Computed values

With PBE, we obtain for Sc3YAlN5 (space group R3m) a lowest Γ-point phonon frequency excluding acoustic modes (imaginary reported as negative) of 109.2 cm⁻¹.
With WC, we obtain for MgZnO2 (space group Pmn21) a lowest Γ-point phonon frequency excluding acoustic modes (imaginary reported as negative) of 94.29 cm⁻¹.